| compound | space group | system | functional | remark | result |
|---|---|---|---|---|---|
| the gas-phase protolysis Pt(CH3O)(CH3)(CO)2 + CH3OH → Pt(CH3O)2(CO)2 + CH4 | - | - | ωB97X-D3(BJ) | - | Pt–C bond distance (reacting bond, first reactant) 2.06 Å; Mayer's bond order for the reacting platinum-carbon bond in the first-listed reactant 0.91; Hirshfeld partial charge on the Pt atom of the first reactant 0.33 e; separation between the H and O atoms of the second reactant's reacting bond 0.96 Å; Mayer bond order in reactant 2 of the H–O bond involved in the reaction 0.98 |
| In_Ti defect 1.1 Å beneath the Si/Ti-terminated (0001) surface of Ti₅Si₃ | - | - | BEEF-vdW on rescaled rev-vdW-DF2 geometries | the same calculation in rev-vdW-DF2 missed its lab check on pure metals | E_form(In_Ti) with respect to InH₃(g) − 3/2 H₂(g) and solid Ti 0.23 eV; E_segr from a like site at 3.8 Å depth to this site (negative if exothermic) -0.48 eV |
| CuAu-I ordered InGaAs2 | P-4m2 | C on As's site next to Sn on In's site, In and Ga in alternate (001) planes (the real alloy is mostly random), charge 0, atom: C with 2 Ga at 2.07 Å, 1 Sn at 2.21 Å and 1 In at 2.29 Å, part of the defect | r²SCAN ΔSCF | such values missed their lab check; one k-point can split like atoms by about 0.3 eV | C 1s XPS chemical shift vs. C on the As site (q = -1) 0.62 eV; initial-state contribution to the C 1s core-level shift relative to substitutional C on the As site in charge state -1 0.63 eV; final-state contribution to the C 1s core-level shift relative to C on the As site in charge state -1 -0.01 eV |
| titanium silicon carbide | No. 194 | one O atom captured by the Ti monovacancy, vacancy-trapped O, energetically preferred among inequivalent Ti sites, 3 Ti nearest neighbours, plus one Si atom transferred from its own site to an Ti site, vacancy creation counted, O source H₂O with H₂ evolved, extracted Ti to the pure element | RPBE on rescaled r²SCAN geometries | not checked against measurements | heat of solution without zero-point correction 3.55 eV; ZPE-corrected solution energy (ZPE from r2SCAN) 3.34 eV |
| α-Al2O3 | R-3c | Si on Al's site next to Y on Al's site, charge 0, spin 1/2, about C3 symmetry, nucleus: O with 2 Al at 1.77 to 1.79 Å and 1 Y at 2.17 Å, 2.35 Å from the atom with the most spin, mean of 3 alike | PBEsol on HSE06 geometries | this charge is never the stable one | ¹⁷O A_iso -75.1 MHz; ¹⁷O dipolar hyperfine coupling T (A∥ = a_iso + 2T) -15.2 MHz; electric quadrupole interaction constant eQV_zz/h of O-17 -2.88 MHz; spin density integrated over the atom's Voronoi cell 0.108 electrons |
| C on N's site with added H near the interface of Al2O3 on GaN(0001) | - | 1.5 Å into the GaN from interface 1, the Ga face, (0001), of GaN against Al2O3 | HSE06 hybrid DFT | one site in one model; includes a wider rearrangement of the stack; its depth differs with its charge; not checked against measurements | Eb(H) at constant q = +4 (vs. free H atom, Eb > 0 means bound) 3.32 eV; Eb(H) at constant q = +3 (vs. free H atom, Eb > 0 means bound) 2.69 eV; Eb(H) at constant q = +2 (vs. free H atom, Eb > 0 means bound) 2.70 eV |
| low-cristobalite SiO₂(101) (single-silanol coverage: 4.9 nm⁻²) | - | band of the O-H stretch of weakly hydrogen-bonded OH bonded to Si (one mode per cell) at the reacting site before the step Hf-O-H* + ZnEt2 → Hf-O-ZnEt* + C2H6 (earlier: HfCl4 binds at O-H and loses Cl as HCl, then H2O replaces the grafted group's Cl with OH, releasing HCl (three times)), in-plane cell area of 1.6 nm² | r²SCAN+rVV10 | - | mean length of the bonds involved in the stretch 0.964 Å; Cartesian IFC between the bonded atoms in the bond direction 49.1 eV/Å²; dHB(H···O) 2.57 Å |
| In-Zn-O in the amorphous phase (In:Zn at. ratio 1:1) | - | Zn atom (neighbours O at 1.86, 1.94 and 1.95 Å; nearest metal In at 2.90 Å; 2.14 Å from the defect) at an O vacancy with one H 2.7 Å away (charge 0; as H on metal; the missing O was bonded to 2 In and 1 Zn; the metals nearest to the vacant site are In at 1.7 Å, Zn at 2.1 Å, In at 2.2 Å, In at 3.1 Å and Zn at 3.7 Å) | r2SCAN meta-GGA | not checked against measurements; a learned potential made the glass; the isotropic part lacks core polarization; this form is never the stable one in HSE06 | Fermi contact term a_iso for ⁶⁷Zn 18.8 MHz; ⁶⁷Zn hyperfine tensor eigenvalue closest to zero 12.6 MHz; ⁶⁷Zn hyperfine tensor eigenvalue of second-largest magnitude 17.7 MHz; ⁶⁷Zn hyperfine tensor eigenvalue of greatest magnitude 26.0 MHz |
| NbAl3 | I4/mmm | dissolved Sn, rich limits set by the pure elements or spontaneous vacancies, ignoring other compounds | optB86b-vdW on r²SCAN geometries | the same calculation in r2SCAN missed its lab check | activation energy for Al-vacancy-mediated diffusion at equilibrium under Nb-rich conditions, referenced to the most stable site 2.13 eV; activation energy for Al-vacancy-mediated diffusion at equilibrium under Al-rich conditions, referenced to the most stable site 2.69 eV |
| β-Ga2O3 | C2/m | In on Ga's site next to Zn on Ga's site, charge -1, on the Ga site with 6 O at 1.94 to 2.07 Å, atom: In with 6 O at 2.09 to 2.21 Å, part of the defect | PBEsol ΔSCF on r²SCAN geometries | such values missed their lab check, which had only other elements | In 3d XPS chemical shift vs. In on the Ga site (q = 0) -0.44 eV |
| interstitial H near the interface of SiO2 on Si(001) (model 2) | - | 3.9 Å into the amorphous SiO2 from interface 1, bonded to 1 H at charge +1, bonded to 1 H at charge -1 | TASK | one site in one model; its rebonding leaves an atom further out short of a bond; the defect moves or rebonds away from this site; the same calculation in HSE06 missed its lab check | effective electron correlation energy, U_eff, of the defect in charge state 0 0.76 eV |
| HCOOH* → CHOH* + O* on Ru(0001) precovered with 2.9 PF₃/nm² | - | in-plane cell area 1.02 nm² | r²SCAN+rVV10//rev-vdW-DF2 | the same calculation in rev-vdW-DF2 missed its lab check on clean surfaces' barriers; an adsorbed state may be short-lived | Ea,rev (from separately adsorbed products) 1.34 eV |
| BN | F-43m | interstitial Pt, in the growth that favours it most, with chemical potentials relative to the elements of 0 eV for Pt | r²SCAN with HSE06 band edges | a lower state may be missing; an unsure finite-size correction; not checked against measurements | formation energy (charge +2, Fermi level at VBM) 14.77 eV |
| a single Ta adatom on bare MgO(100) | - | - | rev-vdW-DF2 | the same calculation in r2SCAN+rVV10 missed its lab check on barriers; functionals disagree on its spin | hopping diffusion barrier E_hop along the lowest-barrier direction 0.700 eV |
| zinc-blende GaAs | F-43m | As on Ga's site next to interstitial H, net spin 1 μB at charge 0 and 0 μB at charge -1 | HISS | one charge is never the lowest (negative U); this method missed its lab check | acceptor ionization energy (0/-) 1.28 eV; acceptor level (0/-) below Ec 0.44 eV |
| zinc-blende GaSb | F-43m | Cu migration by the interstitial mechanism, path: the lowest for long-range travel, charge +1 | DFT (PBEsol) | a rival form or path lies close; not checked against measurements | activation volume for migration (positive when the barrier increases with pressure) -5.0 Å^3; strain derivative of the migration barrier for biaxial strain in the (001) plane (tensile positive), minimum over orientations 14 meV/%; strain derivative of the migration barrier for biaxial strain in the (001) plane (tensile positive), maximum over orientations 19 meV/%; lower limit over orientations of the slope of hopping barrier versus tensile strain, uniaxial loading along [110] 7 meV/%; largest (most positive) strain coefficient of the migration energy among orientations, under uniaxial tension along [110] 11 meV/% |